Simulation summary

1. ZrNbO4 [P4/mmm]: PBEsol energy of formation -2.93 eV/atom